DFT results

* orthorhombic AsS in P2$_{1}$2$_{1}$2$_{1}$, orthorhombic, Se$_{\mathrm{S}}$ (site 1 of 2), 1-in-16 replacement: r²SCAN+D3(BJ) substitution energy E$_{sub}$ 0.21 eV
* tetragonal TiRb$_{2}$F$_{5}$ in P4/mmm, tetragonal, Cl$_{\mathrm{F}}$ (2-fold site), 1-in-20 replacement: LDA (remark: doubtful: it includes the strain energy of another functional's geometry) substitution energy E$_{sub}$ 3.21 eV
* TiVInC in P-3m1, Zn substituting for In, 1 in 8: HSE06 substitution energy E$_{sub}$ 0.10 eV
* Hf5Al11 in P4mm, Zn substituting for Al (site 2 of 7), 1 in 22: OFR2 (remark: doubtful: it includes the strain energy of another functional's geometry) substitution energy E$_{sub}$ 0.08 eV
* orthorhombic ordered Sn$_{0.1}$Ge$_{0.2}$Si$_{0.7}$ in Imm2, orthorhombic, Ga$_{\mathrm{Si}}$ (site 4 of 7), 1-in-35 replacement: optB86b-vdW (remark: doubtful: it includes the strain energy of another functional's geometry) substitution energy E$_{sub}$ 0.20 eV
* Hg4Zn3Se2Te5 in Cm, Li substituting for Hg (site 3 of 4), 1 in 12: HSE06 (remark: doubtful: it includes the strain energy of another functional's geometry) substitution energy E$_{sub}$ -1.01 eV
* Ca2Zn3In in Cm, Ag substituting for In, 1 in 4: optB88-vdW (remark: doubtful: it includes the strain energy of another functional's geometry) substitution energy E$_{sub}$ 0.25 eV
* La2SiO5 in P21/c, B substituting for Si, 1 in 4: MACE-MPA-0 (machine-learned potential) substitution energy E$_{sub}$ 2.57 eV
* PbSe2 in I4/mcm, Ti substituting for Pb, 1 in 8: BLYP (remark: doubtful: it includes the strain energy of another functional's geometry) substitution energy E$_{sub}$ -0.07 eV
* hexagonal InPdPtLa in P-6m2, hexagonal, Au$_{\mathrm{Pt}}$, 1-in-8 replacement: WC (remark: doubtful: it includes the strain energy of another functional's geometry) substitution energy E$_{sub}$ 0.42 eV
* stannite HgCu$_{2}$SiTe$_{4}$ in I-42m, tetragonal, Zn$_{\mathrm{Hg}}$, 1-in-5 replacement: r²SCAN+D3(BJ) (remark: doubtful: it includes the strain energy of another functional's geometry) substitution energy E$_{sub}$ -0.59 eV
* tetragonal Ag$_{3}$AuY$_{2}$ in P4mm, tetragonal, Sr$_{\mathrm{Y}}$ (next to 6 Ag and 4 Au), 1-in-8 replacement: r2SCAN substitution energy E$_{sub}$ 0.93 eV
* rhombohedral Zn$_{5}$Mg$_{2}$S$_{7}$ in R3m, rhombohedral, Li$_{\mathrm{Mg}}$ (site 2 of 2), 1-in-6 replacement: HSE06 (remark: doubtful: it includes the strain energy of another functional's geometry) substitution energy E$_{sub}$ 2.63 eV
* orthorhombic CdAg$_{2}$GeS$_{4}$ in Pna2$_{1}$, orthorhombic, Ga$_{\mathrm{Cd}}$, 1-in-4 replacement: r2SCAN substitution energy E$_{sub}$ 1.00 eV
* monoclinic Al$_{2}$Ga$_{4}$N$_{3}$P$_{3}$ in P2, monoclinic, Si$_{\mathrm{P}}$ (next to 4 Ga), 1-in-6 replacement: OFR2 substitution energy E$_{sub}$ 2.05 eV
* MgAl2O4 in Cmcm, Ge substituting for Mg, 1 in 6: LDA (remark: doubtful: it includes the strain energy of another functional's geometry) substitution energy E$_{sub}$ 5.21 eV